First-principles data

| Formula | Space group | Case | Method | Remark | Substitutional energy [eV] |
|---|---|---|---|---|---|
| cubic Co7Hf4Ge6 | Im-3m, no. 229 | substitutional La on the Hf site (La_Hf), 1 in 8 | optB88-vdW | doubtful: it includes the strain energy of another functional's geometry | 1.23 |
| orthorhombic Ga3PdPt4La2 | C222, no. 21 | substitutional Zn on the Ga site (Zn_Ga) (8-fold site), 1 in 9 | r²SCAN | - | 0.18 |
| monoclinic SnLi2GeS4 | Cm, no. 8 | substitutional Sb on the Ge site (Sb_Ge), 1 in 4 | GGA-PBEsol | - | 1.76 |
| Ti3Mo3Al2 | R32 | Pb substituting for Mo, 1 in 12 | DFT-LDA | doubtful: it includes the strain energy of another functional's geometry | 0.75 |